[r2SCAN meta-GGA] NiSi, (001) film, about 8 Å thick, with Co for the outermost Ni: electron work function = 4.58 eV
[PET-MAD-S 1.6 (machine-learned potential)] ScSnGe2 (Cmcm) (remark: doubtful: the cell and its end members may not have kept one structure): ScGe3–ScSn3 mixing energy (P63/mmc endmembers as reference) = 11.50 meV/atom
[mBEEF] MnCo3B2 (Fmm2): electronic DOS in a window of about ±0.4 eV centered on the Fermi energy = 0.531 states/eV per atom, spin polarization around the Fermi energy = -7.24 %, maximum atom-resolved spin moment = 3.068 μ_B
[r2SCAN meta-GGA] Ni4Al (I4/m), (001) surface, 3.5 Å film: theoretical E_gap = 0.00 eV
[EAM (force field)] PtPd5Ag4 (110) surface (P4/mmm), 3.9 Å film: surface energy σ = 1.46 J/m2
[HSE06 hybrid DFT] SrGe2 (R-3m), neutral germanium vacancy (V(Ge)) (site 2 of 2), 24-atom cell: theoretical largest gap near E_F = 0.219 eV, theoretical energy separation between the highest filled and lowest empty states = 0.219 eV
[r2SCAN meta-GGA] γ-ZrH (P42/mmc), (101) surface, 5.4 Å film: slab thickness between the outermost nuclei = 4.365 Å, shortest interatomic distance = 2.016 Å
[r2SCAN meta-GGA] KAg₂ (P6₃/mmc, No. 194), substitutional rubidium impurity at the potassium site, 1/12 substitution: electronic DOS in a window of about ±0.4 eV centered on the Fermi energy = 0.290 states/eV per atom
[HSE06 hybrid DFT] Ba4BiP (P4/mmm), neutral Bi-on-Ba antisite, 24-atom cell, from the pure elements (remark: doubtful: it includes the strain energy of another functional's geometry): E_form = 0.03 eV
[DFT-LDA] TiSn3S8 (P2/m), two-dimensional crystal, 2 layers: harmonic mean of the directional hole effective masses = 0.293 m0
[DFT (PBEsol)] W2RuNi (I4/mmm): Debye temperature derived from elastic moduli = 410.5 K
[DFT (PBEsol)] alpha-TeVO4: maximum atom-resolved spin moment = 0.781 μ_B